formula & space group & method & result \\
\hline
C₁₄H₁₇ClN₂ & P-1 & r2SCAN+rVV10 & valence-band hole effective mass at an angle of 3° to a 5.5 m₀; hole mass mh at 4° off the b-axis 8.2 m₀ \\
KNaCuF₆ & P312 & r²SCAN & basal-plane hole effective mass 45 m₀; m*h,∥c 26 m₀ \\
C₁₄H₈CuN₈ & Cc & r2SCAN+rVV10 & m*h,∥c 3.3 m₀; hole effective mass along the b axis 16 m₀ \\
Ca₂MgO₂Br₂ & I4/mmm & r2SCAN+rVV10 & basal-plane hole effective mass 1.1 m₀ \\
Na₂Np₂HfS₆ & C2/m & r²SCAN & hole effective mass along the b axis 0.71 m₀; hole effective mass along [100] 0.72 m₀ \\
Li₂CeSe₂S & Cmmm & r²SCAN & hole effective mass along [100] 0.47 m₀; hole effective mass along the b axis 0.80 m₀; m*h,∥c 2.7 m₀ \\
Sr₂CaWO₆ & P2₁/c & r²SCAN & valence-band hole effective mass at an angle of 2° to a 8.7 m₀; hole effective mass along the b axis 12 m₀; effective hole mass along a direction tilted 2° from the normal to the a–b plane 17 m₀ \\
2H-TaSe₂ & - & r2SCAN+rVV10 & basal-plane hole effective mass 1.2 m₀; m*h,∥c 2.9 m₀ \\
NdPmAl₂O₆ & Imm2 & r²SCAN & hole effective mass along [100] 1.7 m₀; m*h,∥c 1.7 m₀; hole effective mass along the b axis 2.0 m₀ \\
Hf2Ni2InSb & I-42d & r²SCAN & basal-plane hole effective mass 0.81 m₀; m*h,∥c 0.84 m₀ \\
AgNO2 & C2 & r2SCAN+rVV10 & hole effective mass along the b axis 1.1 m₀; effective hole mass along a direction tilted 13° from the normal to the a–b plane 1.5 m₀; valence-band hole effective mass at an angle of 13° to a 2.4 m₀ \\
Cs₂LiNbSe₄ & Fddd & r2SCAN+rVV10 & hole effective mass along [100] 1.1 m₀; hole effective mass along the b axis 1.6 m₀ \\
Cs₅CuBi₂ & R-3m & r2SCAN+rVV10 & basal-plane hole effective mass 1.2 m₀; m*h,∥c 0.88 m₀ \\
K₂PmHoTe₄ & P2/m & r2SCAN+rVV10 & hole effective mass along [100] 0.37 m₀; hole effective mass along the b axis 0.37 m₀; effective hole mass along the ab-plane normal 2.1 m₀ \\
Cs₂Cu₃F₈ & C2/m & r²SCAN & hole effective mass mh* at 3° from [001] 40 m₀ \\
C₁₀H₁₃BrO₂ & P2₁ & r2SCAN+rVV10 & hole effective mass along the b axis 8.4 m₀; hole effective mass mh* at 13° from [001] 17 m₀; hole effective mass mh* at 13° from the (100) normal 23 m₀ \\
AgPH₂S₄ & P1 & r²SCAN & hole eff. mass (6° from [110]) 1.6 m₀; hole eff. mass (11° from [1−1−1]) 2.6 m₀; hole eff. mass (8° from [1−11]) 3.0 m₀ \\
Bi₂SnO₅ & Pnma & r²SCAN & hole effective mass along the b axis 1.4 m₀; hole effective mass along [100] 3.9 m₀; m*h,∥c 32 m₀ \\
NaBiMnF₆ & P-31c & r2SCAN+U & basal-plane hole effective mass 14 m₀; m*h,∥c 5.3 m₀ \\
C16H20NiO10 & P-1 & r2SCAN+rVV10 & hole effective mass along [100] 2.2 m₀; mh* (3° from b*) 11 m₀ \\
CuAl₂AsSe₂ & I-4m2 & r²SCAN & basal-plane hole effective mass 0.76 m₀; m*h,∥c 1.3 m₀ \\
Ba₂Zn₂P₂O & C2/m & r²SCAN & effective hole mass along a direction tilted 19° from the normal to the a–b plane 0.62 m₀; hole effective mass along the b axis 0.75 m₀; valence-band hole effective mass at an angle of 19° to a 1.4 m₀ \\
NpBrCl₄ & P-1 & r2SCAN+rVV10 & effective hole mass along a direction tilted 8° from the normal to the a–b plane 3.6 m₀; hole mass mh at 24° off the b-axis 7.9 m₀; valence-band hole effective mass at an angle of 3° to a 22 m₀ \\
Li₂CdGeF₈ & Cmmm & r²SCAN & hole effective mass along the b axis 0.79 m₀; m*h,∥c 3.5 m₀ \\